DFT results

Q: What does r²SCAN+rVV10 give for monoclinic AgAlCl4 (P2_1/c, monoclinic)?
A: The net magnetization is 0.00 Bohr magnetons per atom.

Task: estimate the r²SCAN+rVV10 result for orthorhombic RuB2 (Pnma, orthorhombic).
Answer: net magnetization 0.00 Bohr magnetons per atom

Task: estimate the r²SCAN+U result for triclinic ZnCo(PO4)(OH) (P-1, triclinic).
Answer: net magnetization 0.00 Bohr magnetons per atom

Task: estimate the PBE result for hexagonal CsSbF6 (P6_3mc, hexagonal).
Answer: net magnetization 0.00 Bohr magnetons per atom

Q: What does r²SCAN+D4 give for monoclinic C2N2S (Cm, monoclinic)?
A: The net magnetization is 0.00 Bohr magnetons per atom.

Q: What does r2SCAN give for monoclinic Ca3Cd4Si2 (Cm, monoclinic)?
A: The net magnetization is 0.00 Bohr magnetons per atom.

Q: What does PBE give for orthorhombic Mg2Hg (Pnma, orthorhombic)?
A: The net magnetization is 0.00 Bohr magnetons per atom.

Task: estimate the r2SCAN result for Ag2Fe4Se2S5 (C2).
Answer: net magnetization 0.00 Bohr magnetons per atom

Q: What does r²SCAN+U give for rhombohedral LiCr(CO3)2 (R-3, rhombohedral) (remark: the magnetic order is undecided)?
A: The net magnetization is 0.30 Bohr magnetons per atom.

Task: estimate the r2SCAN result for hexagonal SrAg4In (P-6m2, hexagonal).
Answer: net magnetization 0.00 Bohr magnetons per atom

Task: estimate the r2SCAN result for orthorhombic MnCrVO4 (Imma, orthorhombic).
Answer: net magnetization 0.43 Bohr magnetons per atom

Q: What does r2SCAN give for tetragonal Ac2NiCoO6 (P4/mmm, tetragonal)?
A: The net magnetization is 0.29 Bohr magnetons per atom.

Q: What does r2SCAN give for hexagonal Li2ScIn (P6_3/mmc, hexagonal)?
A: The net magnetization is 0.00 Bohr magnetons per atom.

Q: What does HSE06+D3 give for AgInTe2 (I-42d)?
A: The net magnetization is 0.00 Bohr magnetons per atom.

Task: estimate the r2SCAN result for cubic Li4NiCu7Si4 (P-43m, cubic).
Answer: net magnetization 0.00 Bohr magnetons per atom

Task: estimate the r²SCAN+U result for tetragonal FeNF3 (P4/mmm, tetragonal).
Answer: net magnetization 0.00 Bohr magnetons per atom

Q: What does PBE give for orthorhombic CsTlCdBr4 (Ama2, orthorhombic)?
A: The net magnetization is 0.00 Bohr magnetons per atom.

Task: estimate the r2SCAN result for tetragonal CsLi3Cd2Te4 (I-4m2, tetragonal).
Answer: net magnetization 0.00 Bohr magnetons per atom

Task: estimate the r2SCAN result for monoclinic ZrSnO4 (P2/c, monoclinic).
Answer: net magnetization 0.00 Bohr magnetons per atom

Task: estimate the PBE result for LiCrAs (P4/nmm).
Answer: net magnetization 0.00 Bohr magnetons per atom

Task: estimate the HSE06 result for Mg4Fe2TiO8 (I4/mmm).
Answer: net magnetization 0.00 Bohr magnetons per atom

Q: What does r²SCAN+U give for tetragonal Sr2CrVO6 (P4/mmm, tetragonal)?
A: The net magnetization is 0.00 Bohr magnetons per atom.

Q: What does HSEsol give for hexagonal Cs2HfF6 (P-62m, hexagonal)?
A: The net magnetization is 0.00 Bohr magnetons per atom.

Task: estimate the PBE result for tetragonal CsAl2I7 (I4_1, tetragonal).
Answer: net magnetization 0.00 Bohr magnetons per atom